With DFT (r2SCAN), we obtain for Ni3CuAl4 (space group P4/mmm) an interband ε2 (3 eV) of 10 and an interband ε2 (5 eV) of 9.3.
Calculations on Ag3CrS4 (space group Pmn21) with hybrid DFT (HSE06) yield a theoretical band gap of 0.00 eV.
With DFT (r2SCAN), we obtain for CoFe2Se4 (space group C2/m) an elastic constant (C44) of 43.4 GPa, an elastic constant (C55) of 19.6 GPa, an elastic constant (C66) of 14.5 GPa, an elastic constant (C15) of 8.2 GPa, an elastic constant (C25) of 15.1 GPa and an elastic constant (C35) of 23.2 GPa.
Calculations on CaAlPO (space group Pmc21) with r²SCAN shifted to the HSE06 gap yield a refractive index at 589 nm (along a) of 2.46, a refractive index at 589 nm (along b) of 2.31 and a refractive index at 589 nm (along c) of 2.30.